DFT results

Q: What does r2SCAN+rVV10 give for melt-quenched amorphous SbS (atomic ratio Sb:S = 57:43) (remark: a learned potential made the glass)?
A: The specific heat capacity in the harmonic approximation at 100 K is 0.205 J g⁻¹ K⁻¹, the specific heat capacity in the harmonic approximation at 150 K is 0.245 J g⁻¹ K⁻¹, the specific heat capacity in the harmonic approximation at 200 K is 0.265 J g⁻¹ K⁻¹, the specific heat capacity in the harmonic approximation at 250 K is 0.277 J g⁻¹ K⁻¹, the specific heat capacity in the harmonic approximation at 300 K is 0.283 J g⁻¹ K⁻¹ and the specific heat capacity in the harmonic approximation at 400 K is 0.290 J g⁻¹ K⁻¹.

Task: estimate the r2SCAN+rVV10 result for amorphous As19S73Te8 (remark: a learned potential made the glass).
Answer: specific heat capacity in the harmonic approximation at 500 K 0.500 J g⁻¹ K⁻¹ and specific heat capacity in the harmonic approximation at 600 K 0.506 J g⁻¹ K⁻¹

Q: What does r²SCAN give for amorphous Co61B20P19 (remark: a learned potential made the glass)?
A: The specific heat capacity in the harmonic approximation at 100 K is 0.214 J g⁻¹ K⁻¹, the specific heat capacity in the harmonic approximation at 150 K is 0.322 J g⁻¹ K⁻¹, the specific heat capacity in the harmonic approximation at 200 K is 0.393 J g⁻¹ K⁻¹, the specific heat capacity in the harmonic approximation at 250 K is 0.439 J g⁻¹ K⁻¹, the specific heat capacity in the harmonic approximation at 300 K is 0.470 J g⁻¹ K⁻¹ and the specific heat capacity in the harmonic approximation at 400 K is 0.507 J g⁻¹ K⁻¹.

Q: What does r2SCAN+rVV10 give for melt-quenched amorphous Si–B–O (25.5 at.% Si, 9.4 at.% B and 65.1 at.% O) (remark: a learned potential made the glass; the cells have voids)?
A: The specific heat capacity in the harmonic approximation at 500 K is 1.02 J g⁻¹ K⁻¹ and the specific heat capacity in the harmonic approximation at 600 K is 1.09 J g⁻¹ K⁻¹.

Q: What does r2SCAN+rVV10 give for melt-quenched amorphous B–Mg–O (23.4 at.% B, 20.8 at.% Mg and 55.8 at.% O) (remark: a learned potential made the glass)?
A: The specific heat capacity in the harmonic approximation at 500 K is 1.18 J g⁻¹ K⁻¹ and the specific heat capacity in the harmonic approximation at 600 K is 1.25 J g⁻¹ K⁻¹.

Q: What does r²SCAN give for a-FeB (atomic ratio Fe:B = 76:24) (remark: a learned potential made the glass)?
A: The specific heat capacity in the harmonic approximation at 100 K is 0.231 J g⁻¹ K⁻¹, the specific heat capacity in the harmonic approximation at 150 K is 0.334 J g⁻¹ K⁻¹, the specific heat capacity in the harmonic approximation at 200 K is 0.399 J g⁻¹ K⁻¹, the specific heat capacity in the harmonic approximation at 250 K is 0.441 J g⁻¹ K⁻¹, the specific heat capacity in the harmonic approximation at 300 K is 0.469 J g⁻¹ K⁻¹ and the specific heat capacity in the harmonic approximation at 400 K is 0.501 J g⁻¹ K⁻¹.

Task: estimate the r2SCAN+rVV10 result for melt-quenched amorphous SiC:H (5 at.% Si, 84 at.% C and 11 at.% H, 2.723 g/cc) (remark: a learned potential made the glass).
Answer: specific heat capacity in the harmonic approximation at 500 K 1.27 J g⁻¹ K⁻¹ and specific heat capacity in the harmonic approximation at 600 K 1.44 J g⁻¹ K⁻¹

Q: What does r2SCAN+rVV10 give for melt-quenched amorphous GeSeS (atomic ratio Ge:Se:S = 16:75:9) (remark: a learned potential made the glass)?
A: The specific heat capacity in the harmonic approximation at 500 K is 0.330 J g⁻¹ K⁻¹ and the specific heat capacity in the harmonic approximation at 600 K is 0.333 J g⁻¹ K⁻¹.

Task: estimate the r2SCAN+rVV10 result for melt-quenched amorphous SiSbTeS (atomic ratio Si:Sb:Te:S = 16:12:49:23) (remark: a learned potential made the glass).
Answer: specific heat capacity in the harmonic approximation at 500 K 0.271 J g⁻¹ K⁻¹ and specific heat capacity in the harmonic approximation at 600 K 0.274 J g⁻¹ K⁻¹

Q: What does r2SCAN+rVV10 give for melt-quenched amorphous Si–Ca–O–N (28.9 at.% Si, 14.9 at.% Ca, 23 at.% O and 33.1 at.% N) (remark: a learned potential made the glass)?
A: The specific heat capacity in the harmonic approximation at 500 K is 0.905 J g⁻¹ K⁻¹ and the specific heat capacity in the harmonic approximation at 600 K is 0.957 J g⁻¹ K⁻¹.

Q: What does r2SCAN+rVV10 give for melt-quenched amorphous SiC:H (61 at.% Si, 5 at.% C and 34 at.% H, 2.059 g/cc) (remark: a learned potential made the glass; the alloy has partly unmixed)?
A: The specific heat capacity in the harmonic approximation at 100 K is 0.354 J g⁻¹ K⁻¹, the specific heat capacity in the harmonic approximation at 150 K is 0.539 J g⁻¹ K⁻¹, the specific heat capacity in the harmonic approximation at 200 K is 0.683 J g⁻¹ K⁻¹, the specific heat capacity in the harmonic approximation at 250 K is 0.790 J g⁻¹ K⁻¹, the specific heat capacity in the harmonic approximation at 300 K is 0.869 J g⁻¹ K⁻¹ and the specific heat capacity in the harmonic approximation at 400 K is 0.976 J g⁻¹ K⁻¹.

Q: What does r2SCAN+rVV10 give for melt-quenched amorphous Zr–La–Hf–O (19 at.% Zr, 10.9 at.% La, 5.3 at.% Hf and 64.9 at.% O) (remark: a learned potential made the glass)?
A: The specific heat capacity in the harmonic approximation at 100 K is 0.162 J g⁻¹ K⁻¹, the specific heat capacity in the harmonic approximation at 150 K is 0.243 J g⁻¹ K⁻¹, the specific heat capacity in the harmonic approximation at 200 K is 0.303 J g⁻¹ K⁻¹, the specific heat capacity in the harmonic approximation at 250 K is 0.346 J g⁻¹ K⁻¹, the specific heat capacity in the harmonic approximation at 300 K is 0.376 J g⁻¹ K⁻¹ and the specific heat capacity in the harmonic approximation at 400 K is 0.414 J g⁻¹ K⁻¹.